Within HSE06, Mg on Zr's site next to Ta on Zr's site in monoclinic ZrO2 [P21/c] (in its lowest form at each charge) (remark: the supercell may bias an open shell's anisotropy; not checked against measurements) is found to have a lowest of the three principal elastic dipole components, charge -2, Fermi level pinned to the VBM (positive = lattice dilation) of -7.1 eV, an elastic dipole P_mid (intermediate eigenvalue, positive for outward expansion of the crystal), charge -2, EF = VBM of -6.0 eV and a largest principal value of the elastic dipole tensor in charge state -2 with the Fermi level at the VBM (positive for lattice expansion) of 2.8 eV.
An O atom (bonded to 2 In and 1 Ga; 2.93 Å from the defect) at an O vacancy holding one H (charge +1; as H on metal; the missing O was bonded to 1 In and 2 Ga; nearest metals Ga at 1.8 Å, Ga at 2.0 Å, In at 2.6 Å, In at 3.3 Å and In at 3.3 Å) in amorphous indium gallium oxide with an atomic In:Ga ratio of 2:1 was studied in HSE06 on r2SCAN geometries (remark: such values missed their lab check; a learned potential made the glass), where its ¹⁷O quadrupole coupling constant (C_Q) equals 6.35 MHz.
Within ωB97M-V/C-PCM//B3LYP-D4, aqueous hydrolysis of Ge(OH)3-OH at the Ge–O linkage (neat H₂O, associative path, 3 added explicit H₂O) (remark: this method missed its lab check) is found to have a Gibbs free energy barrier at 25 °C (largest rise from the reactants or any preceding minimum) of 65.7 kJ mol⁻¹ and a log10 of the Eyring rate constant per bond (s⁻¹) in pure water at 25 °C of 1.3.
solid Mg2(C8H11N2)2(tBu)2 (C8H11N2 has SMILES CC(C)N=Cc1ccc[n-]1) (molecular solid, P-1, 1 f.u. per primitive cell) was studied in rev-vdW-DF2, where its average Mg-N bond distance equals 2.170 angstrom, its average Mg-C bond distance equals 2.143 angstrom, its mean Mg–Mg distance across the bridging ligands equals 2.985 angstrom, its closest approach of hydrogen atoms in different molecules equals 2.27 angstrom, its shortest intermolecular C···H distance equals 2.86 angstrom and its closest approach of carbon atoms in different molecules equals 3.45 angstrom.
An O atom (bonded to 2 In and 2 Ga; 3.02 Å from the defect) at an O vacancy holding one H (charge +1; as H on metal; the missing O was bonded to 1 In, 2 Ga and 1 Zn; nearest metals Ga at 1.8 Å, In at 2.3 Å, Ga at 2.8 Å, Zn at 2.9 Å and Zn at 3.2 Å) in amorphous In-Ga-Zn oxide (In:Ga:Zn = 1:4:1) was studied in LAK on r2SCAN geometries (remark: such values missed their lab check; a learned potential made the glass; the sign means little, as η is near 1), where its ¹⁷O quadrupole coupling constant (C_Q) equals 1.55 MHz.
breakdown of SiCl2OCH(CH3)2 already adsorbed on Si/Ti-terminated Ti5Si3(0001) into CH3CH(CH3)O* and SiCl2* was studied in RPBE//rev-vdW-DF2 (remark: not checked against measurements; the program warned about an electronic state), where its ΔrE for separately adsorbed species equals -0.81 eV.
Hf-site Y complexed with O-site C in HfZrO4 (HZO) [Pc, No. 7] (polar orthorhombic phase, alternating Hf and Zr (001) planes, -1 charge state, 4-fold coordinated O site, C1 symmetry) was studied in PBEsol at r2SCAN's lattice, where its C-O bond distance at the defect site equals 1.550 angstrom.
Within PBEsol, random substitution of nickel by chlorine in NiAl (nickel monoaluminide) [Pm-3m, No. 221] (defect-to-lattice-site ratio 11.8:100, corresponding to 24% of the nickel positions) (remark: the lattice partly rebuilt itself on relaxing; a cell changed shape, which a film might not allow) is found to have a shortest Cl–Cl distance of 2.71 angstrom, a minimum interatomic distance r_min for Cl-Ni pairs of 2.15 angstrom, a minimum interatomic distance r_min for Cl-Al pairs of 2.16 angstrom, a shortest Ni–Ni distance of 2.33 angstrom, a minimum interatomic distance r_min for Ni-Al pairs of 2.23 angstrom and a shortest Al–Al distance of 2.52 angstrom.
the reaction Ni(EtCp)2* → Ni(cyclo[C(CHCH3)CHCHCHCH])(EtCp)* + H* on Ni/Si-terminated NiSi(111) precovered with 3.9 CH3 per nm² (1.54 nm² of surface per periodic cell) was studied in RPBE//rev-vdW-DF2 (remark: any barrier to entering the layer is left out), where its energy of the activated complex relative to the reactant in the gas phase equals 1.21 eV.
Within r2SCAN+rVV10, a neutral Bi atom on Si's site in biaxially strained H-passivated Si(001)-2×1 (ε = −3.0%) (calculated in a cell of 2.22 square nanometers) (remark: a state is metallic, and so sensitive to the k-mesh) is found to have a Hirshfeld charge of the Bi atom (in the third atomic layer (between the dimer rows)) of 0.16 e, a Hirshfeld charge of the Bi atom (in the third atomic layer (under a dimer row)) of 0.16 e, a Hirshfeld charge of the Bi atom (in the fourth atomic layer (between the dimer rows)) of 0.16 e, a Hirshfeld charge of the Bi atom (in the fourth atomic layer (under a dimer row)) of 0.15 e, a Hirshfeld charge of the Bi atom (in the sixth atomic layer) of 0.16 e and a Hirshfeld charge of the Bi atom (in the ninth atomic layer) of 0.16 e.
gaseous CF3COMe (name: 1,1,1-trifluoroacetone) was studied in binary-encounter-Bethe (BEB) theory on G0W0 levels//ωB97X-D3(BJ) (remark: not checked against measurements), where its total electron ionization cross section at 100 eV equals 10.6 Å², its total electron ionization cross section at 200 eV equals 9.47 Å², its total electron ionization cross section at 500 eV equals 6.10 Å² and its total electron ionization cross section at 1000 eV equals 3.84 Å².
A Zn atom (neighbours O at 1.90, 1.95 and 2.09 Å; H at 1.64 Å; nearest metal Zn at 2.92 Å; 1.64 Å from the defect) at an O vacancy holding one H (charge +1; as H on metal; the missing O was bonded to 5 Zn; nearest metals Zn at 1.9 Å, Zn at 2.3 Å, Zn at 2.3 Å, Zn at 2.4 Å and Zn at 2.7 Å) in amorphous Ga-Zn oxide (Ga:Zn = 1:5) was studied in HSE06 on r2SCAN geometries (remark: such values missed their lab check; a learned potential made the glass), where its electric quadrupole interaction constant C_Q(⁶⁷Zn) equals 26.8 MHz and its asymmetry parameter η of the electric field gradient tensor equals 0.33.